{"compound": "Rh2Pt7", "space_group": "No. 69", "method": "PBEsol+DMFT", "long-time d-shell moment in the paramagnet (maximum over sites) [Bohr magnetons]": 0.281, "largest instantaneous d-shell moment m_inst [Bohr magnetons]": 1.309, "QP mass enhancement": 1.105}
{"compound": "HfMn2Cu3", "space_group": "No. 123", "method": "PBEsol+DMFT", "long-time d-shell moment in the paramagnet (maximum over sites) [Bohr magnetons]": 3.443, "largest instantaneous d-shell moment m_inst [Bohr magnetons]": 3.599}